{"compound": "Sb₃GaN₄", "space_group": "P3m1", "method": "N12", "N(E) within ~0.2 eV of EF [states/eV per atom]": 0.318}
{"compound": "PbGe3", "space_group": "Cmcm", "method": "HSE06", "N(E) within ~0.2 eV of EF [states/eV per atom]": 0.044}
{"compound": "Hf3TiBi2P2", "space_group": "P3m1", "method": "HSE06", "N(E) within ~0.2 eV of EF [states/eV per atom]": 0.226}
{"compound": "CuCaPN", "space_group": "P4/nmm", "method": "HSE03", "N(E) within ~0.2 eV of EF [states/eV per atom]": 0.171}
{"compound": "rock-salt InAs", "space_group": "Fm-3m", "system": "-1.5% uniaxial strain along [110]", "method": "optB88-vdW", "N(E) within ~0.2 eV of EF [states/eV per atom]": 0.620, "mean Fermi speed [10⁵ m/s]": 7.879, "E(ε) − E(0) [meV atom⁻¹]": 1.071, "σ (uniaxial, tension positive) [GPa]": -0.943}
{"compound": "ε-Ti₂N", "system": "under biaxial strain of -3% in the (110) plane", "method": "PBEsol", "N(E) within ~0.2 eV of EF [states/eV per atom]": 0.464, "E(ε) − E(0) [meV atom⁻¹]": 37.50, "mean biaxial stress (tension positive) [GPa]": -17.52}
{"compound": "NbSiC", "space_group": "P4/nmm", "method": "HSE06", "N(E) within ~0.2 eV of EF [states/eV per atom]": 0.404}
{"compound": "ordered W₀.₅Mo₀.₅Si₂", "space_group": "P4/mmm", "method": "LDA", "N(E) within ~0.2 eV of EF [states/eV per atom]": 0.083}
{"compound": "Ca3AgIn2", "space_group": "P4/mmm", "method": "HSE06", "remark": "doubtful", "N(E) within ~0.2 eV of EF [states/eV per atom]": 0.405}
{"compound": "CuV₂C", "space_group": "R3̄m", "system": "at the lattice parameters of V₂RhC", "method": "LDA", "N(E) within ~0.2 eV of EF [states/eV per atom]": 0.744, "mean Fermi speed [10⁵ m/s]": 2.798}
{"compound": "Ga₂Ti₆C", "space_group": "P4/mmm", "system": "[001] axis strained uniaxially by +1%", "method": "LAK", "N(E) within ~0.2 eV of EF [states/eV per atom]": 0.925}
{"compound": "A15 Nb₃Si", "system": "under biaxial strain of +3% in the (001) plane", "method": "r2SCAN", "N(E) within ~0.2 eV of EF [states/eV per atom]": 1.177, "E(ε) − E(0) [meV atom⁻¹]": 28.20, "mean biaxial stress (tension positive) [GPa]": 9.132}
{"compound": "AuPdCaP₂", "space_group": "I4̄m2", "method": "HSE06", "N(E) within ~0.2 eV of EF [states/eV per atom]": 0.189}
{"compound": "TiHfSi", "space_group": "P6̄2m", "method": "HSE06", "N(E) within ~0.2 eV of EF [states/eV per atom]": 0.354}
{"compound": "Ta₅Sc", "space_group": "P6̄2m", "method": "WC", "N(E) within ~0.2 eV of EF [states/eV per atom]": 1.244}
{"compound": "2H-NbS2", "space_group": "P63/mmc", "system": "+1% uniaxial strain along [11-20]", "method": "HISS", "N(E) within ~0.2 eV of EF [states/eV per atom]": 0.760}
{"compound": "VCu₂S₄", "space_group": "P4̄2m", "system": "under biaxial strain of +2.4% in the (001) plane", "method": "optB88-vdW", "N(E) within ~0.2 eV of EF [states/eV per atom]": 0.801, "E(ε) − E(0) [meV atom⁻¹]": 7.068, "mean biaxial stress (tension positive) [GPa]": 2.096}
{"compound": "ordered Sn₀.₂₅Si₀.₇₅", "space_group": "Pmma", "method": "rMS-RPBEl", "N(E) within ~0.2 eV of EF [states/eV per atom]": 0.097}
{"compound": "InSrRb₂", "space_group": "P4/mmm", "system": "at the lattice parameters of Ba₂SrIn", "method": "r2SCAN", "remark": "doubtful", "N(E) within ~0.2 eV of EF [states/eV per atom]": 1.036, "mean Fermi speed [10⁵ m/s]": 2.633}
{"compound": "full-Heusler Fe₂MnSi", "system": "biaxially strained by +1.6% in the (110) plane, cell otherwise fixed", "method": "PBEsol", "N(E) within ~0.2 eV of EF [states/eV per atom]": 1.006, "mean Fermi speed [10⁵ m/s]": 1.320, "electron spin polarization in an energy window around EF [%]": 97.73, "largest single-site spin moment (m_max) [μ_B]": 2.476, "E(ε) − E(0) [meV atom⁻¹]": 9.944, "mean biaxial stress (tension positive) [GPa]": 9.084}
{"compound": "ordered Ba₀.₅Sr₀.₅PdGaSn₂", "space_group": "Amm2", "method": "r2SCAN+rVV10", "N(E) within ~0.2 eV of EF [states/eV per atom]": 0.347}
{"compound": "PdTe", "space_group": "R3̄m", "method": "rVV10", "N(E) within ~0.2 eV of EF [states/eV per atom]": 0.555, "mean Fermi speed [10⁵ m/s]": 7.140}
{"compound": "InZrLa₂O", "space_group": "P4/mmm", "method": "HSE06", "N(E) within ~0.2 eV of EF [states/eV per atom]": 0.855}
{"compound": "GaAuSrN", "space_group": "P4/nmm", "method": "r2SCAN", "remark": "doubtful", "N(E) within ~0.2 eV of EF [states/eV per atom]": 0.258}
{"compound": "marcasite-type OsN₂", "method": "PBEsol+SOC", "N(E) within ~0.2 eV of EF [states/eV per atom]": 0.272}
{"compound": "Pt₂ZrSSe₅", "space_group": "P3m1", "system": "[0001] axis strained uniaxially by +0.75%", "method": "rVV10", "N(E) within ~0.2 eV of EF [states/eV per atom]": 0.135, "E(ε) − E(0) [meV atom⁻¹]": 0.134, "σ (uniaxial, tension positive) [GPa]": 0.264}
{"compound": "Pt₂RuNb", "space_group": "P4/mmm", "method": "LDA", "N(E) within ~0.2 eV of EF [states/eV per atom]": 0.598, "mean Fermi speed [10⁵ m/s]": 4.131}
{"compound": "In₂Ir₃CoZr₂", "space_group": "C222", "method": "HSE06", "N(E) within ~0.2 eV of EF [states/eV per atom]": 0.203}
{"compound": "IrCu3", "space_group": "I4/mmm", "method": "PBEsol", "N(E) within ~0.2 eV of EF [states/eV per atom]": 0.800, "mean Fermi speed [10⁵ m/s]": 2.391, "Hill shear modulus [GPa]": 62.99, "aggregate Young's modulus Y (VRH) [GPa]": 172.2, "elastic tensor component C11 [GPa]": 253.3, "elastic tensor component C12 [GPa]": 198.4}
{"compound": "TiTaHfSi₆", "space_group": "P2", "method": "HSE06", "N(E) within ~0.2 eV of EF [states/eV per atom]": 0.220}
{"compound": "SnTe₂", "space_group": "P3̄m1", "method": "HSE06", "N(E) within ~0.2 eV of EF [states/eV per atom]": 0.530, "mean Fermi speed [10⁵ m/s]": 8.800}
{"compound": "FeMnB₂", "space_group": "Amm2", "method": "SCAN", "N(E) within ~0.2 eV of EF [states/eV per atom]": 0.357, "mean Fermi speed [10⁵ m/s]": 4.319, "electron spin polarization in an energy window around EF [%]": -18.89, "largest single-site spin moment (m_max) [μ_B]": 2.656}